| crystal | system | method | remark | result |
|---|---|---|---|---|
| amorphous In-Ga oxide (In:Ga = 3:1) | nearest metal to an H on metal at an O vacancy holding one H (charge +1) | HSE06 ΔSCF on r2SCAN geometries | not checked against measurements; a learned potential made the glass | 1σ spread of the Ga 2p core-level binding-energy shift over 7 sites where that atom is Ga 0.20 eV |
| amorphous mixed oxide of indium, gallium and zinc in the atomic proportions 1:4:1 | nearest metal to an H on metal at interstitial H (charge -1) | r2SCAN ΔSCF | not checked against measurements; a learned potential made the glass; some sites include a lasting rearrangement of the glass; most sites probably have a lower form | 1σ spread of the Ga 2p core-level binding-energy shift over 6 sites where that atom is Ga 0.18 eV |
| low-density amorphous structure of InGaZnO4 at 5.24 grams per cubic centimetre | metal with a share of the trapped electrons at interstitial H (charge -1; with two electrons trapped on metals) | r2SCAN ΔSCF | not checked against measurements; a learned potential made the glass; most sites include a lasting rearrangement of the glass; most sites are probably less stable than at charge +1 | 1σ spread of the Ga 2p core-level binding-energy shift over 10 sites where that atom is Ga 0.19 eV |
| amorphous mixed oxide of indium, gallium and zinc in the atomic proportions 1:3:2 | nearest metal to an H on metal at interstitial H (charge -1) | HSE06 ΔSCF on r2SCAN geometries | not checked against measurements; a learned potential made the glass; some sites include a lasting rearrangement of the glass; most sites probably have a lower form | 1σ spread of the Ga 2p core-level binding-energy shift over 6 sites where that atom is Ga 0.30 eV; 1σ spread of the In 3d core-level binding-energy shift over 4 sites where that atom is In 0.40 eV |